[r2SCAN+rVV10] bare Mo(110) slab, surface Mo atom (bonded to H and 10 Mo, and to C of the adsorbate; level with the adsorbate-free surface's top heavy atom) beside intact adsorbed butanal, coverage 0.89 × 10¹⁴ cm⁻²: bond length Mo-H = 2.10 Å, shortest bond length Mo-Mo = 2.60 Å, longest bond length Mo-Mo = 3.33 Å, bond length Mo-C (to the adsorbate) = 2.26 Å